First-principles data

band alignment in G0W0 (on r2SCAN's bands) run on Li4Ta3NbO12 (R3), (10-10) surface (remark: from the mean of two faces 0.4 eV apart) finished: ionisation energy of the most stable surface (G₀W₀) = 9.21 eV, EA (G0W0) = 3.55 eV
r²SCAN run on TiNb3C4 (Cmmm) finished: elongation of the Wulff shape = 1, flatness of the crystal's equilibrium form = 1.05, weighted surface energy of the Wulff shape = 1.608 J/m2, 5 nm particle formation energy = -0.580 eV/atom, equilibrium crystal shape (ECS) sphericity Ψ = 0.81